crystal, system, theory, remark, result
α-cristobalite SiO₂(101) with a single-silanol density of 4.9 nm⁻², "band of the O-H stretch of OH bonded to Hf (the highest in wavenumber of 3 such; one mode per cell) at the reacting site before the step Hf-O-H* + Zr(NMe2)4 → Hf-O-Zr(NMe2)3* + HNMe2 (earlier: HfCl4 binds at O-H and loses Cl as HCl, then H2O replaces the grafted group's Cl with OH, releasing HCl (three times)), cell area 1.6 nm²", PBEsol, "not checked against measurements; rough, from few k-points", "integrated IR absorption intensity per cell, summed over both in-plane polarisations 76 km/mol"
clean silicon (100) surface with p(2×2) dimer buckling, "band of the symmetric C-H stretch of CH3 bonded to Si (3 modes per cell) at the reacting site after the step SiMe3Cl → SiMe3* + Cl*, cell area 1.2 nm²", rev-vdW-DF2, not checked against measurements; the product may have lower forms, infrared intensity per cell for polarization perpendicular to the surface 1.8 km/mol